Calculated properties

With r2SCAN meta-GGA, we obtain for NaBC [No. 194] (+3% (0001) biaxial strain) a lowest optical phonon at the zone centre (negative if imaginary) of 159.4 cm⁻¹, a mean electronic relative permittivity of 8.050 and a long-wavelength refractive index (mean over directions) of 2.837.